LAK run on PbSi2Ge3 in F222 (remark: doubtful: it includes the strain energy of another functional's geometry) finished: energy relative to the C2221 order = 18.68 meV/atom